At the DFT (r2SCAN) level, La4O2Te3S in Cm shows an average distance from S to its 7 nearest neighbors of 3.208 Å and an average distance from Te to its 7 nearest neighbors of 3.333 Å.